Simulation summary

With r2SCAN, we obtain for Sr2CuS3 (space group Immm, No. 71) an unscreened Drude plasma frequency ħω_p of 2.44 eV, a smallest principal Drude plasma energy ħω_p of 0.32 eV, a lowest plasmon energy ħω_pl of 1.73 eV, an interband threshold energy Eib of 0.99 eV, an above-plasmon transparency window width of 0.61 eV and a solar absorptance at zero transmittance of 73 %.

With r²SCAN+rVV10, we obtain for Ca2Bi3 (space group Immm, No. 71) an unscreened Drude plasma frequency ħω_p of 4.90 eV, a smallest principal Drude plasma energy ħω_p of 1.44 eV, a lowest plasmon energy ħω_pl of 12.08 eV, a solar absorptance at zero transmittance of 48 %, a VLT (10 nm film) of 29 % and a spectral extent of optical hyperbolicity of 0.89 eV.

Calculations on SrCuGaSi2 (space group I-4m2, No. 119) with r2SCAN yield an unscreened Drude plasma frequency ħω_p of 3.78 eV, a smallest principal Drude plasma energy ħω_p of 3.18 eV, a lowest plasmon energy ħω_pl of 14.24 eV, a solar absorptance at zero transmittance of 46 %, a VLT (10 nm film) of 19 % and a spectral extent of optical hyperbolicity of 0.05 eV.

Calculations on Mg2PtAu (space group P4/mmm, No. 123) with r2SCAN yield an unscreened Drude plasma frequency ħω_p of 7.32 eV, a smallest principal Drude plasma energy ħω_p of 5.34 eV, a lowest plasmon energy ħω_pl of 14.23 eV, a plasmonic quality factor −ε1/ε2 at 633 nm of 1.3, a solar absorptance at zero transmittance of 22 % and a VLT (10 nm film) of 26 %.

With r2SCAN, we obtain for Ta2RuPt (space group P4/mmm, No. 123) an unscreened Drude plasma frequency ħω_p of 7.01 eV, a smallest principal Drude plasma energy ħω_p of 6.95 eV, a lowest plasmon energy ħω_pl of 14.26 eV, a solar absorptance at zero transmittance of 37 %, a VLT (10 nm film) of 16 % and a spectral extent of optical hyperbolicity of 0.00 eV.

With r2SCAN, we obtain for Sr2LaPt9 (space group R-3m, No. 166) an unscreened Drude plasma frequency ħω_p of 3.36 eV, a smallest principal Drude plasma energy ħω_p of 2.67 eV, a lowest plasmon energy ħω_pl of 21.51 eV, a plasmonic quality factor −ε1/ε2 at 633 nm of 0.34, a solar absorptance at zero transmittance of 38 % and a VLT (10 nm film) of 22 %.

With r2SCAN, we obtain for Pt7Zn3 (space group C2/m) an unscreened Drude plasma frequency ħω_p of 3.96 eV, a smallest principal Drude plasma energy ħω_p of 3.46 eV, a lowest plasmon energy ħω_pl of 22.94 eV, a plasmonic quality factor −ε1/ε2 at 633 nm of 0.19, a solar absorptance at zero transmittance of 34 % and a VLT (10 nm film) of 17 %.

Calculations on CeRh2Si2 (space group I4/mmm, No. 139) with r2SCAN yield an unscreened Drude plasma frequency ħω_p of 2.30 eV, a smallest principal Drude plasma energy ħω_p of 2.17 eV, a lowest plasmon energy ħω_pl of 15.28 eV, a plasmonic quality factor −ε1/ε2 at 633 nm of 0.16, a solar absorptance at zero transmittance of 43 % and a VLT (10 nm film) of 30 %.

Calculations on YSc3Zr2N6 (space group C2/m, No. 12) with r2SCAN yield an unscreened Drude plasma frequency ħω_p of 5.34 eV, a smallest principal Drude plasma energy ħω_p of 5.19 eV, a lowest plasmon energy ħω_pl of 2.00 eV, an above-plasmon transparency window width of 0.73 eV, a plasmonic quality factor −ε1/ε2 at 633 nm of 0.55 and a solar absorptance at zero transmittance of 43 %.

With r2SCAN, we obtain for AuIn7 (space group Fm-3m, No. 225) an unscreened Drude plasma frequency ħω_p of 8.91 eV, a lowest plasmon energy ħω_pl of 11.14 eV, a plasmonic quality factor −ε1/ε2 at 633 nm of 2.1, a solar absorptance at zero transmittance of 10 %, a VLT (10 nm film) of 14 % and an absorptive part ε2 of the interband dielectric function averaged from 800 to 2500 nm of 58.

With r2SCAN, we obtain for MnPt5Ge (space group P4/mmm, No. 123) an unscreened Drude plasma frequency ħω_p of 5.33 eV, a smallest principal Drude plasma energy ħω_p of 4.96 eV, a lowest plasmon energy ħω_pl of 23.08 eV, a plasmonic quality factor −ε1/ε2 at 633 nm of 0.04, a solar absorptance at zero transmittance of 38 % and a VLT (10 nm film) of 16 %.

Calculations on Y2Pd8As (space group P4/mmm, No. 123) with r2SCAN yield an unscreened Drude plasma frequency ħω_p of 3.17 eV, a smallest principal Drude plasma energy ħω_p of 1.64 eV, a solar absorptance at zero transmittance of 47 %, a VLT (10 nm film) of 21 %, a spectral extent of optical hyperbolicity of 0.21 eV and an absorptive part ε2 of the interband dielectric function averaged from 800 to 2500 nm of 23.

Calculations on Sr2CuAl (space group Amm2, No. 38) with r2SCAN yield an unscreened Drude plasma frequency ħω_p of 3.59 eV, a smallest principal Drude plasma energy ħω_p of 1.88 eV, a lowest plasmon energy ħω_pl of 9.81 eV, a plasmonic quality factor −ε1/ε2 at 633 nm of 0.88, a solar absorptance at zero transmittance of 39 % and a VLT (10 nm film) of 47 %.

With r2SCAN, we obtain for BaMg9Ga3 (space group C2/m) an unscreened Drude plasma frequency ħω_p of 4.78 eV, a smallest principal Drude plasma energy ħω_p of 3.79 eV, a lowest plasmon energy ħω_pl of 11.23 eV, a plasmonic quality factor −ε1/ε2 at 633 nm of 0.96, a solar absorptance at zero transmittance of 23 % and a VLT (10 nm film) of 19 %.

Calculations on ordered CaGa0.75Al0.25 (space group Pmm2, No. 25) with r2SCAN yield an unscreened Drude plasma frequency ħω_p of 4.09 eV, a smallest principal Drude plasma energy ħω_p of 2.24 eV, a lowest plasmon energy ħω_pl of 12.27 eV, a plasmonic quality factor −ε1/ε2 at 633 nm of 0.40, a solar absorptance at zero transmittance of 40 % and a VLT (10 nm film) of 35 %.

With r2SCAN, we obtain for La2Ag5Zn5 (space group Pmmm) an unscreened Drude plasma frequency ħω_p of 4.41 eV, a smallest principal Drude plasma energy ħω_p of 3.42 eV, a lowest plasmon energy ħω_pl of 10.49 eV, a plasmonic quality factor −ε1/ε2 at 633 nm of 0.78, a solar absorptance at zero transmittance of 31 % and a VLT (10 nm film) of 33 %.